## Lu3C2I (space group P-3m1)
PET-OMAD-S (machine-learned potential) results
average volume per atom: 18.3 Å³/atom

## VRuO₄ (space group Cmmm, No. 65)
r²SCAN results
remark: doubtful: it includes the strain energy of another functional's geometry
formation energy per atom: -1.88 eV per atom

## GeZr₂O₆ (space group C222, No. 21)
SevenNet-l3i5 (machine-learned potential) results
VRH shear modulus G: 14.43 GPa
Young's modulus (Voigt–Reuss–Hill average): 40.49 GPa

## TaRe₂Mo₂P₅ (space group Amm2, No. 38), at 2.5 GPa
rSCAN results
electronic DOS in a window of about ±0.2 eV centered on the Fermi energy: 0.468 states/eV per atom

## K4NiPdAs4 (space group C2/m)
PBEsol results
average volume per atom: 26.6 Å³/atom

## K₂ZnZrO₄ (space group F4̄3m, No. 216)
PBE results
calculated lowest direct band-gap energy E_dir: 2.077 eV

## InAl5N6 (space group P31m)
PBE results
remark: without LO-TO splitting
ω_max(Γ): 744 1/cm

## NbWS₃Te (space group P3m1, No. 156)
PBE+D3(BJ) results
average volume per atom: 19.5 Å³/atom

## HfSn₂S₅Se, atomically thin sheet, -1.5% biaxial strain in its plane
PBEsol results
remark: doubtful
electron affinity: 5.54 eV

## HfSiC₂ (space group P4̄m2, No. 115)
SevenNet-l3i5 (machine-learned potential) results
remark: doubtful: it relaxed to a cell whose proportions differ from the given one's by over 8%
VRH shear modulus G: 38.94 GPa
Young's modulus (Voigt–Reuss–Hill average): 107.3 GPa
stiffness matrix element C11: 303.1 GPa
stiffness matrix element C12: 106.8 GPa
stiffness matrix element C13: 127.6 GPa
stiffness matrix element C33: 130.7 GPa

## WMoS3Te (space group P3m1), +3% biaxial strain in the (0001) plane
PBE+D3(BJ) results
cell parameter a: 3.327 angstrom
unit cell dimension c: 12.39 angstrom
ρ_calc: 7.041 g/cc
⟨d_NN⟩: 2.482 angstrom
minimum first-shell distance around W: 2.447 angstrom
distance from W to its farthest first-shell neighbor: 2.449 angstrom

## AgAsF₄ (space group Cmmm, No. 65), at 8 GPa
PBEsol results
cell parameter a: 7.226 angstrom
unit-cell edge length b: 7.242 angstrom
unit cell dimension c: 3.233 angstrom
ρ_calc: 5.079 g/cc
⟨d_NN⟩: 2.049 angstrom
mean distance d_avg of the 6 nearest atoms from the Ag site: 2.314 angstrom